At the ωB97X-D3(BJ) level, gaseous P(NH2)(OtBu)2 (name: aminobis(tert-butoxy)phosphine) shows a Hirshfeld charge on P of 0.26 e, a q_Hirshfeld(NH2 ligand) of -0.04 e and a Hirshfeld charge on each tert-butoxo ligand of -0.11 e.